We ran r²SCAN on orthorhombic CsLuMgTe<sub>3</sub> (space group Cmcm, #63) and found that its atomic volume is 37.5 Å3/atom.

When monoclinic Cd<sub>11</sub>V(CN<sub>2</sub>)<sub>12</sub> (space group C2/m, #12) is calculated with B3LYP (remark: the magnetic order is undecided), the total magnetic moment per atom is 0.06 μB/atom.

We ran HSE on monoclinic double perovskite Sr<sub>2</sub>SmNbO<sub>6</sub> (remark: 4f moments left out) and found that its total magnetic moment per atom is 0.00 μB/atom.

When K2SrNb6Cl18 (space group R-3) (start: r²SCAN) is calculated with G₀W₀@r²SCAN, the smallest direct quasiparticle gap from G0W0 on top of r2SCAN is 2.37 eV and the E<sub>g</sub>,dir − E<sub>g</sub> (G0W0 on r2SCAN) is 0.00 eV.

We ran HSE on CuHg2InSe4 (space group I-42m) and found that its computed VBM–CBM gap is 0.22 eV.

We ran r²SCAN on a neutral vacant Cu site (VCu) in orthorhombic La<sub>2</sub>PtCu<sub>3</sub> (space group Fmmm, #69) and found that its change in total cell magnetization due to one vacancy is 0.00 Bohr magnetons.

We ran r²SCAN on cubic Li (lithium) (space group Im-3m, #229) and found that its ρ is 0.55 g/cm^3, its cohesive energy (E<sub>coh</sub>) is 1.58 eV atom⁻¹ and its electronic DOS g(E<sub>F</sub>) is 0.433 per eV per atom. In experiments on Li (Im-3m), the density is 0.534 g/cm³ (specific gravity) and the cohesive energy is 1.63 eV per atom (bcc).

We ran r²SCAN+rVV10 on the C interstitial (C<sub>i</sub>) in trigonal HgBiAs (space group P3m1, #156) and found that its binding energy of a single interstitial C atom is -2.71 eV, its ΔV<sub>rel</sub>(C_i) is 9.2 Å³ and its change in total cell magnetisation on addition of one carbon atom is 0.00 Bohr magnetons.

When cubic LiMg<sub>26</sub>Se<sub>27</sub> (space group Fm-3m, #225) is calculated with B3LYP, the ρ is 4.04 g/cm^3 and the ΔE vs. competing phases is 141 meV per atom.

When tetragonal Pb<sub>2</sub>InI<sub>5</sub>(001) surface (space group I4/mcm, #140) is calculated with r²SCAN+rVV10 (remark: may be polar), the surface energy per unit area is 0.27 J m⁻².

When cubic ordered ZnTe<sub>0.75</sub>Se<sub>0.25</sub> (space group P-43m, #215) is calculated with r²SCAN+rVV10, the formation energy per atom is -0.59 eV atom⁻¹.

When monoclinic ZnC<sub>4</sub>H<sub>2</sub>O<sub>4</sub>·2H<sub>2</sub>O(111) surface (space group Cc, #9) is calculated with r²SCAN+rVV10, the surface energy per unit area is 0.41 J m⁻².

We ran r²SCAN on tetragonal Ag<sub>8</sub>Cd<sub>15</sub>Al<sub>8</sub>IrO<sub>32</sub> (space group I-4, #82) (remark: the magnetic order is undecided) and found that its max. atomic moment is 0.91 Bohr magnetons, its volume magnetization μ<sub>0M</sub> is 0.03 T, its absolute spin polarisation at the Fermi level is 20 % and its energy advantage of parallel spin alignment over the best alternative arrangement is 0.0 meV per magnetic atom.

We ran r²SCAN+U on monoclinic Zn<sub>2</sub>NiTa<sub>2</sub>O<sub>8</sub> (space group C2/c, #15) and found that its modulus of rigidity (G) is 58 GPa and its modulus of elasticity in tension is 156 GPa.

We ran r²SCAN on the (211) surface of L12 Pt3Zn (space group Pm-3m) and found that its surface energy per unit area is 1.80 J m⁻².

We ran r²SCAN on half-Heusler lithium zinc nitride and found that its ρ is 4.98 g/cm^3, its ΔE vs. competing phases is -96 meV per atom and its cohesive energy (E<sub>coh</sub>) is 3.00 eV atom⁻¹. In experiments on LiZnN (F-43m), the density is 4.61 g/cm³ (antifluorite type).